r2SCAN gives an O atom (bonded to 1 In and 3 Zn; 3.02 Å from the defect) at an O vacancy holding one H (charge -1; as H on metal; the missing O was bonded to 1 Ga and 2 Zn; nearest metals Ga at 1.8 Å, Zn at 2.3 Å, Zn at 2.7 Å, In at 3.1 Å and Ga at 3.8 Å) in low-density amorphous InGaZnO4 (4.75 g/cm³) (remark: not checked against measurements; a learned potential made the glass; metals trap two of the electrons, and in HSE06 such forms are almost never as stable as charge +1; without the cell's charged background, about 0.2 eV higher per unit of positive charge; with the core hole its sign may differ) an initial-state chemical shift of the O 1s binding energy from its mean in the defect-free film of 0.36 eV and an initial-state O 1s core-level binding energy shift relative to the same atom in the defect-free structure of 0.33 eV.